First-principles data

Formula  Space group  System  Method  Calculated direct gap E_g,dir [eV]
In2Al3As5  R3m  +3% biaxial strain in the (0001) plane  HSEsol  1.341
Na2TaNbO6  Fm-3m  +1% uniaxial strain along [110]  r2SCAN  2.342
InGa₂N₃  I-4m2, No. 119  biaxially strained by -1% in the (001) plane  GW (G0W0 from PBE)  1.465
alpha-aluminum phosphate  -  -  HSE06  7.459